MoTiAs4 (space group Cm, #8) by DFT (r2SCAN) → elastic constant (C11) 315 GPa, elastic constant (C12) 54.6 GPa, elastic constant (C13) 58.5 GPa, elastic constant (C22) 224 GPa, elastic constant (C23) 73.7 GPa, elastic constant (C33) 243 GPa
Sc2K2TeS6 (space group C2/m, #12) by r²SCAN+rVV10 → elastic constant (C44) 19.6 GPa, elastic constant (C55) 20.5 GPa, elastic constant (C66) 36.7 GPa, elastic constant (C15) -8.5 GPa, elastic constant (C25) 8.5 GPa, elastic constant (C35) -0.3 GPa
PtNb4S8 (space group P63/mmc) by DFT (r2SCAN) → elastic constant (C11) 205 GPa, elastic constant (C12) 67.2 GPa, elastic constant (C13) 39.2 GPa, elastic constant (C33) 146 GPa, elastic constant (C44) 26.8 GPa
ZnH2Se2O8 (space group P21/c, #14) by DFT (r2SCAN) → elastic constant (C11) 69.4 GPa, elastic constant (C12) 38.5 GPa, elastic constant (C13) 15.4 GPa, elastic constant (C22) 106 GPa, elastic constant (C23) 25.3 GPa, elastic constant (C33) 39.5 GPa
RbNdP4O12 (space group C2/c) by DFT (r2SCAN) → elastic constant (C11) 81.3 GPa, elastic constant (C12) 0.1 GPa, elastic constant (C13) 12.9 GPa, elastic constant (C22) 57.0 GPa, elastic constant (C23) 25.6 GPa, elastic constant (C33) 86.1 GPa
C8H20Cl4N2Pb (space group P21/c, #14) by r²SCAN+rVV10 → elastic constant (C46) -1.1 GPa
Zn6Zr2Hf (space group P6/mmm, #191) by DFT (r2SCAN) → elastic constant (C11) 228 GPa, elastic constant (C12) 56.2 GPa, elastic constant (C13) 82.6 GPa, elastic constant (C33) 162 GPa, elastic constant (C44) 83.3 GPa
BaGaAsO (space group P63mc) by DFT (r2SCAN) → elastic constant (C11) 108 GPa, elastic constant (C12) 45.6 GPa, elastic constant (C13) 34.1 GPa, elastic constant (C33) 88.4 GPa, elastic constant (C44) 31.7 GPa
Ga4AgCa (space group Cmcm, #63) by DFT (r2SCAN) → elastic constant (C44) 32.3 GPa, elastic constant (C55) 39.5 GPa, elastic constant (C66) 18.1 GPa
GaCuMgCa (space group C2/m, #12) by DFT (r2SCAN) → elastic constant (C46) 4.0 GPa
MnMg5O6 (space group C2/m, #12) by r²SCAN+U → elastic constant (C11) 335 GPa, elastic constant (C12) 87.8 GPa, elastic constant (C13) 72.9 GPa, elastic constant (C22) 336 GPa, elastic constant (C23) 72.2 GPa, elastic constant (C33) 350 GPa
Cr2Sr5N6 (space group C2/c, #15) by DFT (r2SCAN) → elastic constant (C11) 148 GPa, elastic constant (C12) 62.9 GPa, elastic constant (C13) 46.3 GPa, elastic constant (C22) 109 GPa, elastic constant (C23) 72.3 GPa, elastic constant (C33) 158 GPa
SrCaZnGa (space group Amm2) by DFT (r2SCAN) → elastic constant (C11) 77.5 GPa, elastic constant (C12) 22.6 GPa, elastic constant (C13) 24.8 GPa, elastic constant (C22) 34.3 GPa, elastic constant (C23) 24.2 GPa, elastic constant (C33) 40.2 GPa
KCu2(SO4)2(OH)2 (space group C2/m) by DFT (r2SCAN) → elastic constant (C11) 80.9 GPa, elastic constant (C12) 28.8 GPa, elastic constant (C13) 30.1 GPa, elastic constant (C22) 69.9 GPa, elastic constant (C23) 28.0 GPa, elastic constant (C33) 48.8 GPa
Sr2IrIn (space group Amm2) by DFT (r2SCAN) → elastic constant (C11) 62.2 GPa, elastic constant (C12) 29.8 GPa, elastic constant (C13) 21.1 GPa, elastic constant (C22) 57.8 GPa, elastic constant (C23) 27.4 GPa, elastic constant (C33) 60.7 GPa
Sc5TiZn6 (space group Cmmm) by DFT (r2SCAN) → elastic constant (C44) 78.4 GPa, elastic constant (C55) 75.2 GPa, elastic constant (C66) 21.5 GPa